DFT (r2SCAN) gives Ca5Zn2Sb (I4/mcm) a shear modulus of 15.3 GPa, a Young's modulus of 39.7 GPa, a Poisson ratio of 0.30, a density of 3.20 g/cm³, a hydrostatic bulk modulus of 32.8 GPa and a universal anisotropy index of 2.5.
DFT (r2SCAN) gives tetragonal RbO2H2F (P-42_1m, No. 113) an electron effective mass of 1.20 m_e.
DFT (r2SCAN) gives tetragonal Y2ScZnO (P4/mmm, No. 123) a resistivity times mean free path along worst axis of 21.9 ×10⁻¹⁶ Ω m².
r2SCAN+rVV10 gives Pr5Bi3 (P63/mcm) a nearest neighbours (Pr–Bi) of 3.23 Å and a nearest neighbours (Pr–Pr) of 3.30 Å.
r2SCAN+rVV10 shifted to the HSE06 gap gives monoclinic CaIrCl6 (C2/m, No. 12) a refractive index at 589 nm (along b) of 1.92, a refractive index at 589 nm (nearly perpendicular to the ab plane) of 2.02 and a refractive index at 589 nm (at 3° from a) of 2.27.
DFT (r2SCAN) predicts that monoclinic Li2Tl2ThS4 (C2/m, No. 12) has an electron density of states mass of 1.4 m_e, an effective density of conduction states at 300 K of 4.3e+19 per cm³, a distance to the next conduction band of 0.45 eV, a hole mass of 0.57 m_e, a hole density of states mass of 0.58 m_e and an effective density of valence states at 300 K of 1.1e+19 per cm³.
r2SCAN+rVV10 predicts that Cs2Er2HfTe6 (C2/m) has an electron mass (along b) of 0.31 m_e, an electron mass (at 2° from the normal to the bc plane) of 0.67 m_e and an electron mass (at 2° from c) of 1.6 m_e.
r2SCAN with spin–orbit coupling gives triclinic C18H5F5 (P-1, No. 2) a valence spin splitting of 0.00 meV, a valence spin splitting coefficient α of 0.00 eV Å, a conduction spin splitting of 0.00 meV and a conduction spin splitting coefficient α of 0.00 eV Å.